Calculated properties

AB thermal ALD cycle for Ni on Ni(111) with A = Ni(Me-amd)2 and B = Si2H6, doses: 10 Pa for 2 s then 100 Pa for 10 s, with 5 s purges, Me-amd: N,N'-dimethylacetamidinate by a mean-field microkinetic model on RPBE//rev-vdW-DF2 (worse than guessing on published processes) (remark: this model missed its lab check; the model has no sink for the precursor's carbon, so any that stays limits growth; no growth of Ni, with solid NiSi favoured; that may be false, as this functional puts deposition too far uphill) → net growth per cycle of nickel at a deposition temperature of 300 °C 0.00 atoms/nm², net growth per cycle of nickel at a deposition temperature of 400 °C 0.00 atoms/nm²
thermal ALD of NiSi on Ni/Si-terminated NiSi(111) with the dosing sequence Ni(C2H5C5H4)2 → SiH3N(CH3)2, doses: 10 Pa for 2 s then 100 Pa for 10 s, with 5 s purges by a mean-field microkinetic model on optB88-vdW//rev-vdW-DF2 (worse than guessing on published processes) (remark: this model missed its lab check; growth from the precursor alone may be false; the model has no sink for the precursor's carbon, so any that stays limits growth; no growth of NiSi, with solid Si3N4 favoured; that may be false, as this functional puts deposition too far uphill) → net growth per cycle of nickel at a deposition temperature of 100 °C 0.00 atoms/nm², net growth per cycle of silicon at a deposition temperature of 100 °C 0.00 atoms/nm²